DFT results

Compound & Functional & Remark & Result & experimental value \\
\hline
CdTe(110) on La$_2$TiO$_5$(001) & r2SCAN+rVV10 with HSE06 band edges & - & valence offset (film less substrate) 1.62 eV; conduction offset (film less substrate) -2.19 eV & - \\
KLaTe$_2$(10$\bar{1}$4) on LaP(100) & r2SCAN+rVV10 with HSE06 band edges & - & valence offset (film less substrate) -0.59 eV; conduction offset (film less substrate) 1.30 eV & - \\
InP(110) on polar orthorhombic ZrO$_2$(110) & r2SCAN+rVV10 with HSE06 band edges & - & valence offset (film less substrate) 2.54 eV; conduction offset (film less substrate) -1.58 eV & - \\
P4/nmm SnO(001) on I4mm BaSrTi2O6(110) [perovskite (100)] & r2SCAN+rVV10 with HSE06 band edges & - & valence offset (film less substrate) 2.05 eV; conduction offset (film less substrate) -1.01 eV & - \\
I4/mmm Ba2HfS4(001) on Ia-3 Sc2O3(100) & r2SCAN+rVV10 with HSE06 band edges & - & valence offset (film less substrate) 1.83 eV; conduction offset (film less substrate) -2.23 eV & - \\
cubic GeTe(111) on CaZn$_2$P$_2$(0001) & r2SCAN+rVV10 with HSE06 band edges & - & valence offset (film less substrate) 0.11 eV; conduction offset (film less substrate) -1.10 eV & - \\
Bi$_2$O$_2$Se(101) on CuScO$_2$(10$\bar{1}$0) & r2SCAN+rVV10 with HSE06 band edges & - & valence offset (film less substrate) 0.57 eV & - \\
I41/a NbO2(121) on Immm CsS(010) & r2SCAN+rVV10 with HSE06 band edges & - & valence offset (film less substrate) 0.64 eV; conduction offset (film less substrate) -0.55 eV & - \\
La$_2$Si$_2$O$_7$(011) on AlAs(110) & r2SCAN+rVV10 with HSE06 band edges & - & valence offset (film less substrate) -2.40 eV; conduction offset (film less substrate) 2.57 eV & - \\
CaGa$_2$As$_2$(10$\bar{1}$4) on YOF(0001) & r2SCAN+rVV10 with HSE06 band edges & - & valence offset (film less substrate) 4.92 eV; conduction offset (film less substrate) -1.34 eV & - \\
BP(110) on BaBiO$_3$(111) & r2SCAN+rVV10 with HSE06 band edges & - & valence offset (film less substrate) 0.11 eV; conduction offset (film less substrate) 1.47 eV & - \\
hexagonal BN(0001) on cubic C(111) & r2SCAN+rVV10 with HSE06 band edges & - & valence offset (film less substrate) 1.08 eV; conduction offset (film less substrate) 1.29 eV & - \\
La$_2$O$_2$Se(01$\bar{1}$1) on MgCN$_2$(01$\bar{1}$2) & r2SCAN+rVV10 with HSE06 band edges & - & valence offset (film less substrate) 0.94 eV; conduction offset (film less substrate) -0.83 eV & - \\
cubic CdS(100) on cubic CdSe(100), lattice match 4 & DFT-HSE06 & - & valence offset (film less substrate) -0.52 eV & - \\
CdTe(110) on Ga$_2$Se$_3$(010) & r2SCAN+rVV10 with HSE06 band edges & - & valence offset (film less substrate) 0.03 eV; conduction offset (film less substrate) -0.74 eV & - \\
F-43m AlP(110) on F-43m GaP(110) & DFT-HSE06 & - & valence offset (film less substrate) -0.58 eV & the interface of AlP with GaP (zincblende): valence band offset = 0.55 eV (GaP's edge is the higher) \\
CuGaSe$_2$(101) on CuInS$_2$(101), lattice match 2 & DFT-HSE06 & not checked against measurements & valence offset (film less substrate) 0.21 eV; conduction offset (film less substrate) 0.40 eV & - \\
Ga$_2$AsP(100) [zincblende (110)] on BaSe(100) & r2SCAN+rVV10 with HSE06 band edges & - & valence offset (film less substrate) 0.86 eV; conduction offset (film less substrate) -0.05 eV & - \\
BiOCl(001) on CuScO$_2$(11$\bar{2}$0) & r2SCAN+rVV10 with HSE06 band edges & - & valence offset (film less substrate) -2.90 eV & - \\
CaTiSiO$_5$(100) on BaPdS$_2$(010) & r2SCAN+rVV10 with HSE06 band edges & - & valence offset (film less substrate) -3.31 eV; conduction offset (film less substrate) 0.22 eV & - \\
rhombohedral Al$_2$O$_3$(0001) on hexagonal MoTe$_2$(0001) & r2SCAN+rVV10 with HSE06 band edges & - & valence offset (film less substrate) -1.89 eV; conduction offset (film less substrate) 5.10 eV & - \\
I41/amd GdVO4(110) on P21/c Ba3P14(010) & r2SCAN+rVV10 with HSE06 band edges & 4f levels left out & valence offset (film less substrate) -3.21 eV; conduction offset (film less substrate) -1.19 eV & - \\
F-43m CdS(110) on F-43m BeTe(110) & r2SCAN+rVV10 with HSE06 band edges & - & valence offset (film less substrate) -1.36 eV & - \\
Ga$_4$GeO$_8$(20$\bar{1}$) on CaCd$_2$Sb$_2$(0001) & r2SCAN+rVV10 with HSE06 band edges & - & valence offset (film less substrate) -4.53 eV; conduction offset (film less substrate) -0.86 eV & - \\
SiB$_3$(010) on KSnAs(10$\bar{1}$0) & r2SCAN+rVV10 with HSE06 band edges & - & valence offset (film less substrate) -1.63 eV; conduction offset (film less substrate) -0.30 eV & - \\
HgCdTe$_2$(100) [zincblende (110)] on SrMg$_2$N$_2$(0001) & r2SCAN+rVV10 with HSE06 band edges & - & valence offset (film less substrate) -0.13 eV; conduction offset (film less substrate) -2.64 eV & - \\
rhombohedral Al$_2$O$_3$(0001) on TlErS$_2$(0001) & r2SCAN+rVV10 with HSE06 band edges & 4f levels left out & valence offset (film less substrate) -1.97 eV; conduction offset (film less substrate) 4.42 eV & - \\
InGaAs$_2$(100) [zincblende (110)] on Rb$_2$CaH$_4$(001) & r2SCAN+rVV10 with HSE06 band edges & - & valence offset (film less substrate) 2.15 eV; conduction offset (film less substrate) -1.71 eV & - \\
P-4m2 AlInAs2(001) [zincblende (100)] on I-42d CdSnP2(100), fit 3 & DFT-HSE06 & not checked against measurements & valence offset (film less substrate) 0.18 eV; conduction offset (film less substrate) 0.39 eV & - \\
hexagonal MoS$_2$(0001) on AlAs(110) & r2SCAN+rVV10 with HSE06 band edges & - & valence offset (film less substrate) 0.05 eV; conduction offset (film less substrate) -0.48 eV & - \\
SrCaSi(100) on TiS$_2$(0001) & r2SCAN+rVV10 with HSE06 band edges & - & valence offset (film less substrate) 0.01 eV; conduction offset (film less substrate) 0.24 eV & - \\
InP(110) on AlInAs$_2$(100) [zincblende (110)] & DFT-HSE06 & not checked against measurements & valence offset (film less substrate) -0.28 eV; conduction offset (film less substrate) -0.31 eV & - \\